[r²SCAN+rVV10] LaTl5Po4 (C2/m): Vzz(La) = 2.79 ×10²¹ V/m², EFG asymmetry (La) = 0.56, unsigned quadrupole coupling constant (QCC) of La = 13.9 MHz, highest La NQR frequency = 2.88 MHz
[r²SCAN] Na2TlInF6 (R3): mean atomic volume = 15.9 Å³ per atom